Computed values

At the SevenNet-0 (machine-learned potential) level, Si_Al in TiRhCuAl in No. 216 (1 in 8) shows a substitutional energy of 0.4 eV.
According to WC, a (100) slab of PbO2 (lead(IV) oxide) in No. 62 (12.2 Å film) (remark: doubtful) has a WF of 7.0 eV.
According to DFT (PBEsol), a Ba3Ca(110) slab in No. 123 (6.8 Å film) has a WF of 2.5 eV.
At the r2SCAN meta-GGA level, a TiBiSe2(11-20) slab in No. 187 (5.2 Å film) shows a WF of 4.4 eV.
According to DFT (PBEsol), an Ag2TeS(110) slab in No. 36 (12.2 Å film) has a specific surface energy of 0.4 J m⁻².
According to r²SCAN+rVV10, a V2Cr2GaSe8(110) slab in No. 44 (5.0 Å film) has a WF of 5.4 eV.
According to HSE06 hybrid DFT, a MgPd5Zn2(100) slab in No. 139 (4.1 Å film) (remark: doubtful: it includes the strain energy of another functional's geometry) has a specific surface energy of 1.3 J m⁻².
At the DFT-LDA level, the (010) surface of WAs2 in C2/m (6.6 Å film) shows a density of states within about 0.2 eV of the Fermi energy of 0.574 states/eV per atom.
At the r²SCAN+rVV10 level, gold-site vanadium in Au3Cu in No. 221 (1 in 24) shows a density of states within about 0.4 eV of the Fermi energy of 0.350 states/eV per atom, a spin polarization ratio near the Fermi energy of 16.99 % and a maximum atom-resolved spin moment of 2.570 μ_B.
According to MS-PBEl, Br_Te in Sc2AsTe in No. 166 (1 in 7) (remark: doubtful: it includes the strain energy of another functional's geometry) has a substitutional energy of 0.4 eV.
At the PET-MAD-S 1.6 (machine-learned potential) level, Rb2AlGaSe3S in P1 shows a K0 of 16 GPa.
At the DFT (PBEsol) level, a Ni3GeSe4(100) slab in No. 121 (10.7 Å film) shows a WF of 4.7 eV.
At the EAM (force field) level, an Ag5Al2(0001) slab in No. 166 (15.8 Å film) shows a specific surface energy of 0.9 J m⁻².
At the DFT (PBEsol) level, MgPb7Se4S4 in Cm shows a calculated band gap Eg of 0.5 eV.
According to HSE06 hybrid DFT, V4ZnC2S in No. 187 (remark: doubtful: it includes the strain energy of another functional's geometry) has a ΔEf of -0.7 eV atom⁻¹.
At the DFT (PBEsol) level, Sc4AsS3 in No. 139 shows an elastic constant C33 of 251.7 GPa, an elastic constant C44 of 38.52 GPa, a ν_VRH of 0.261, a polycrystalline P-wave velocity of 6.698 km s⁻¹, a vt (polycrystal) of 3.808 km s⁻¹ and a Debye temperature derived from elastic moduli of 482.9 K.
At the r2SCAN meta-GGA level, a Sr4Ca3Zn2(010) slab in No. 12 (6.3 Å film) shows an avg. NN distance rNN of 3.237 Å, an extent of the slab's atomic coordinates along the surface normal of 4.880 Å and a shortest interatomic contact of 3.071 Å.
At the DFT-LDA level, a NiCu5(10-10) slab in No. 164 (8.7 Å film) shows a density of states within about 0.2 eV of the Fermi energy of 0.544 states/eV per atom and a maximum atom-resolved spin moment of 0.001 μ_B.
At the DFT (PBEsol) level, Se_S[0] (site 3 of 7) in Cd7HgS7Se in No. 160 (48-atom cell) shows a calculated HOMO-LUMO gap of 0.165 eV.
At the r2SCAN meta-GGA level, Cs2Ga2AsPO in No. 8 shows an average bond length from As to its 3 closest atoms of 2.518 Å and an average bond length from P to its 3 closest atoms of 2.448 Å.
At the HSE06 hybrid DFT level, a neutral Sr vacancy in Sr2Zn4GaSn3 in P-4m2 (30-atom cell, from the pure elements) (remark: doubtful: it includes the strain energy of another functional's geometry) shows a defect formation energy of 2.9 eV.
At the r2SCAN meta-GGA level, v_Sb[0] (next to 1 Ga and 3 In) in In2GaAs2Sb in No. 1 (36-atom cell) shows a calculated maximum bandgap in the neighbourhood of the Fermi energy of 0.478 eV and a calculated HOMO-LUMO gap of 0.000 eV.
At the r2SCAN meta-GGA level, the (010) surface of PtCu2Al in C2/m (4.2 Å film) shows a specific surface energy of 2.0 J m⁻².
At the r²SCAN+D4 level, Bi substituting for Hg (site 2 of 2) in CuHg2AlS4 in I-4 (1 in 10) shows a calculated maximum bandgap in the neighbourhood of the Fermi energy of 0.798 eV and a calculated HOMO-LUMO gap of 0.000 eV.